Compound	Space group	Functional	Result
Pb2Ge3C	P3m1	MACE-MPA-0 (machine-learned potential)	lowest optical phonon frequency at Γ (imaginary shown as negative) 30.14 cm^-1
Hf3Pt	Pm-3n	DFT-r2SCAN	crystallographic density Dx 15.68 g/cc; avg. NN distance rNN 2.764 angstrom; a-axis length 5.369 angstrom; ⟨d⟩ from the Hf site to its 14 NNs 3.120 angstrom
NiSnBi	R-3m	PBEsol+DMFT	maximum long-time d-shell magnetic moment in the paramagnetic phase 0.021 μ_B; largest unscreened (instantaneous) d-shell local moment 0.940 μ_B; quasiparticle mass enhancement 1.096
TaNb6WC4	P3m1	DFT (LDA)	D(E) averaged from about 0.4 eV below to about 0.4 eV above EF 0.460 states/eV per atom